At the r²SCAN+rVV10 level, an unsupported 8-cation-layer HfO2 (112) slab cleaved from the tetragonal P42/nmc phase (Miller indices referred to a 3.6 × 3.6 × 5.2 Å cell, 1 NH3 adsorbed per 36 Å² surface cell on each side) (remark: not checked against measurements; it may have no barrier to the lower form; sensitive to the arrangement of H; only metastable) shows a cation Bader charge averaged over cation layer 1 (layer 1 at the face with the higher vacuum level) of 2.61 e, a cation Bader charge averaged over cation layer 2 (layer 1 at the face with the higher vacuum level) of 2.64 e, a cation Bader charge averaged over cation layer 3 (layer 1 at the face with the higher vacuum level) of 2.68 e, a cation Bader charge averaged over cation layer 4 (layer 1 at the face with the higher vacuum level) of 2.66 e, a cation Bader charge averaged over cation layer 5 (layer 1 at the face with the higher vacuum level) of 2.67 e and a cation Bader charge averaged over cation layer 6 (layer 1 at the face with the higher vacuum level) of 2.68 e.

At the r²SCAN+rVV10 level, a free-standing 8-cation-layer (10-10) slab of hexagonal P-3m1 La2O3 (indexed with a = 3.9 Å, b = 3.9 Å, c = 6.1 Å, no adsorbates) (remark: not checked against measurements) shows a cation Bader charge averaged over cation layer 1 (layer 1 at the face with the higher vacuum level) of 2.05 e, a cation Bader charge averaged over cation layer 2 (layer 1 at the face with the higher vacuum level) of 2.08 e, a cation Bader charge averaged over cation layer 3 (layer 1 at the face with the higher vacuum level) of 2.08 e, a cation Bader charge averaged over cation layer 4 (layer 1 at the face with the higher vacuum level) of 2.08 e, a cation Bader charge averaged over cation layer 5 (layer 1 at the face with the higher vacuum level) of 2.08 e and a cation Bader charge averaged over cation layer 6 (layer 1 at the face with the higher vacuum level) of 2.08 e.

At the r²SCAN+rVV10 level, free-standing GeO2 in the rutile structure (P42/mnm, (101) slab, thickness = 6 cation layers) (2×1 cell, 2 × (O → 2 F) on each face, 46 Å² cell) (remark: not checked against measurements) shows an average Bader charge on the cations of cation plane 1, counting inwards from the surface (mean of the two sides) of 2.58 e, an average Bader charge on the cations of cation plane 2, counting inwards from the surface (mean of the two sides) of 2.59 e and an average Bader charge on the cations of cation plane 3, counting inwards from the surface (mean of the two sides) of 2.59 e.

At the r²SCAN+rVV10 level, an antipolar Pbca Hf0.5Zr0.5O2 (210) slab in vacuum (8 cation layers) (indexing cell: 10.0 × 5.2 × 5.1 Å, cation order: alternating Hf/Zr planes, H2O coverage: 6 per 73 Å² cell on each face) (remark: not checked against measurements; sensitive to the arrangement of H) shows a cation Bader charge averaged over cation layer 1 (layer 1 at the face with the higher vacuum level) of 2.69 e, a cation Bader charge averaged over cation layer 2 (layer 1 at the face with the higher vacuum level) of 2.67 e, a cation Bader charge averaged over cation layer 3 (layer 1 at the face with the higher vacuum level) of 2.67 e, a cation Bader charge averaged over cation layer 4 (layer 1 at the face with the higher vacuum level) of 2.67 e, a cation Bader charge averaged over cation layer 5 (layer 1 at the face with the higher vacuum level) of 2.67 e and a cation Bader charge averaged over cation layer 6 (layer 1 at the face with the higher vacuum level) of 2.67 e.